First-principles data

r2SCAN+rVV10 predicts that trigonal Al4K2GeSiAs2 (P3m1) has a bulk modulus K of 46 GPa.
r2SCAN+rVV10 predicts that orthorhombic Cs2Te2S (Pnma) has a bulk modulus K of 14 GPa.
r²SCAN gives cubic AlRu2Fe2Si3 (Pn-3m) a bulk modulus K of 260 GPa.
r²SCAN predicts that triclinic Mo2NaO4 (P-1) has a bulk modulus K of 105 GPa.
r²SCAN predicts that orthorhombic PdCoNaO4 (Imma) has a bulk modulus K of 152 GPa.
r²SCAN predicts that Cu2SiSe2S (Cmc21) has a bulk modulus K of 77 GPa.
r²SCAN predicts that cubic MoNb (Pm-3m) has a bulk modulus K of 227 GPa.
r2SCAN+rVV10 predicts that monoclinic PaSr2P3 (C2/m) has a bulk modulus K of 68 GPa.
r²SCAN predicts that orthorhombic Fe3Ta2HfSb3 (Imm2) has a bulk modulus K of 162 GPa.
r2SCAN+rVV10 gives Rb5Li8Mg6H8F17 (Amm2) a bulk modulus K of 63 GPa.
r2SCAN+rVV10 gives rock-salt BaSe (Fm-3m) a bulk modulus K of 41 GPa. In the lab, BaSe (Fm-3m) shows a bulk modulus of 39.6 GPa (298 K, isothermal).
r2SCAN+rVV10 predicts that orthorhombic Zr2Sc3 (Cmcm) has a bulk modulus K of 71 GPa.
r²SCAN predicts that ZrTiC2 (R-3m) has a bulk modulus K of 242 GPa.
r²SCAN predicts that orthorhombic Bi2YCs3 (Ibam) has a bulk modulus K of 11 GPa.
r²SCAN gives elpasolite-type FeLiK2F6 a bulk modulus K of 55 GPa.
r2SCAN+rVV10 predicts that monoclinic zinc antimonite (P21/c) has a bulk modulus K of 48 GPa.
r2SCAN+rVV10 predicts that ScMgAl2 (I4/mmm) has a bulk modulus K of 74 GPa.
r2SCAN+rVV10 predicts that rhombohedral Ga2Ir2NbTaLi2 (R3m) has a bulk modulus K of 192 GPa.
r²SCAN gives orthorhombic Nb2MgO4 (Pbcn) a bulk modulus K of 171 GPa.
r²SCAN gives Co2Pt3O8 (P4332) a bulk modulus K of 147 GPa.
r²SCAN gives tetragonal strontium ferrate(VI) (I41/a) a bulk modulus K of 77 GPa.
r²SCAN predicts that TiRu3O8 (Immm) has a bulk modulus K of 255 GPa.
r2SCAN+rVV10 gives triclinic Bi2BaO4 (P-1) a bulk modulus K of 40 GPa.
r²SCAN predicts that cubic AgOsMg2 (Fm-3m) has a bulk modulus K of 110 GPa.
r2SCAN+U gives orthorhombic NiRbO2 (Pbca) a bulk modulus K of 65 GPa.
r2SCAN+rVV10 predicts that trigonal AlGaSi2As2 (P3m1) has a bulk modulus K of 82 GPa.
r²SCAN gives orthorhombic beryllium diboride (Cmcm) a bulk modulus K of 176 GPa. Experimentally, BeB2 (phase not stated) has a bulk modulus of 163 GPa (ceramic, contains small amount of Be2B, density 2.25 g/cm3).
r²SCAN predicts that trigonal Cu7S3Cl4 (P3m1) has a bulk modulus K of 39 GPa.
r2SCAN+rVV10 gives orthorhombic Ga3Li2AsTe4 (Cmc21) a bulk modulus K of 37 GPa.
r2SCAN+U gives monoclinic V2P2O7 (C2/m) a bulk modulus K of 135 GPa.
r2SCAN+U gives tetragonal TaTiAlO6 (P42nm) a bulk modulus K of 237 GPa.
r2SCAN+U gives monoclinic VRh11O18 (Pc) a bulk modulus K of 259 GPa.